DFT results

At the LDA level, FePt2Ni9 [P4/mmm] shows a density of states within about 0.4 eV of the Fermi level of 1.401 states/eV per atom, a spin polarisation near the Fermi level of -45.41 % and a largest spin moment on one atom of 2.798 μB.
At the PBEsol level, N1 O2 Sr1 Ta1 [Pmc21] shows a bulk modulus of 170 GPa.